compound  symmetry  functional  remark  net magnetic moment [μB per atom]
β-B2O3  Cmc21  r2SCAN+U  -  0.00
perovskite TlCrO3  -  r2SCAN  -  0.00
orthorhombic ScNiAl4  Cmcm  PBE  -  0.00
triclinic Ba2Mg(CO3)2(C2O4)  P-1  PBE0  -  0.00
CsBa2InPa2O9  Amm2  r2SCAN  -  0.00
Fe3MoO6  R3  r2SCAN  the magnetic order is undecided  0.20
orthorhombic SrPdS2  Cmcm  r2SCAN+rVV10  -  0.00
NbMoI8  Ccc2  r2SCAN+rVV10  -  0.30
orthorhombic Ca2Ag7  Cmcm  r2SCAN  -  0.00
monoclinic Cs2P4O11  C2  r2SCAN  -  0.00
orthorhombic MgSiN2  Pmc21  HSE06  -  0.00
orthorhombic PtF4  Fdd2  r2SCAN+rVV10  -  0.00
Nowotny–Juza LiZnN  -  PBE  -  0.00
monoclinic FeScAs2O8  P2/m  r2SCAN+U  -  0.00
orthorhombic ReIrGa4  F222  r2SCAN  -  0.00
Rb2MgPb4  Cmc21  PBE  -  0.00
rhombohedral Sr3Sc3(BO3)5  R3  r2SCAN  -  0.00
tetragonal Ba2CoTaO6  I4/mmm  r2SCAN  -  0.00
rhombohedral Ni3HgGeS2  R-3m  r2SCAN  -  0.00
tetragonal LuSb2O4Br  P4/mmm  r2SCAN  -  0.00
tetragonal ZrNiC2  P4/nmm  r2SCAN  -  0.00
trigonal YCuAsH  P3m1  PBE  -  0.00
tetragonal Pt2FeGa  I4/mmm  r2SCAN  -  0.87
triclinic Y2Hf5O13  P-1  PBE  -  0.00
Zn2GaGe2As5  C2  r2SCAN  -  0.00
tetragonal Li2SrGeS4  I-42m  PBE  -  0.00
tetragonal Ba2AgRuO5  P4/mmm  r2SCAN  -  0.00
tetragonal SrMo2Ge2  I4/mmm  r2SCAN  -  0.00
GdNi3IrB  C222  r2SCAN  -  1.14
zeta-Nb2O5  -  r2SCAN  -  0.00
monoclinic Cu2NiFeO4  P2/m  r2SCAN  the magnetic order is undecided  0.00
monoclinic RbBiZrS4  P2/m  r2SCAN+rVV10  -  0.00